* Pbcn V<sub>2</sub>C (110)/Fd-3m ZnAl<sub>2</sub>S<sub>4</sub> (110) interface: r²SCAN+rVV10 closest atomic contact across the interface 2.24 Å, interface dipole (ID) -1.19 eV
* P63/mmc Cd(0001) on R-3m RbLaSe2(0001): r²SCAN+rVV10 closest atomic contact across the interface 3.50 Å, interface dipole (ID) 1.55 eV
* P6<sub>3</sub>/mmc La (0001)/P3<sub>1</sub>21 GaPO<sub>4</sub> (0001) interface: r²SCAN+rVV10 closest atomic contact across the interface 2.32 Å, interface dipole (ID) -0.222 eV
* P6/mmm YB<sub>2</sub> (11-20)/Pbca PdSe<sub>2</sub> (001) interface: r²SCAN+rVV10 closest atomic contact across the interface 2.03 Å, interface dipole (ID) -1.80 eV
* Fd-3m LaMg<sub>2</sub> (100)/F-43m GaP (100) interface: r²SCAN+rVV10 closest atomic contact across the interface 2.47 Å, interface dipole (ID) -0.912 eV
* R-3c NdAlO<sub>3</sub> (01-12)/I-4 Cu<sub>2</sub>ZnSnS<sub>4</sub> (100) interface: r²SCAN+rVV10 closest atomic contact across the interface 1.67 Å
* P6<sub>3</sub>/mmc Mo<sub>2</sub>GaC (0001)/R-3 CrCl<sub>3</sub> (0001) interface: r²SCAN+rVV10 closest atomic contact across the interface 2.53 Å, interface dipole (ID) -0.500 eV
* Im-3m K(110) on R-3c LaAlO3(11-20): r²SCAN+rVV10 closest atomic contact across the interface 2.58 Å, interface dipole (ID) -0.423 eV
* P4<sub>2</sub>/mnm RuO<sub>2</sub> (110)/P-4m2 CdZnTe<sub>2</sub> (001) [zincblende (100)] interface: r²SCAN+rVV10 closest atomic contact across the interface 1.90 Å, interface dipole (ID) 1.47 eV
* P4<sub>1</sub>2<sub>1</sub>2 Ti<sub>5</sub>Si<sub>4</sub> (100)/R-3m RbErS<sub>2</sub> (0001) interface: r²SCAN+rVV10 closest atomic contact across the interface 3.51 Å, interface dipole (ID) 2.52 eV
* Fm-3m Pt (100)/P-3m1 CaI<sub>2</sub> (0001) interface, coincidence cell 2: r²SCAN+rVV10 closest atomic contact across the interface 2.66 Å, interface dipole (ID) 0.914 eV
* Pna2<sub>1</sub> ZnSiN<sub>2</sub> (010)/P3<sub>1</sub>21 AlPO<sub>4</sub> (10-10) interface: r²SCAN+rVV10 closest atomic contact across the interface 1.77 Å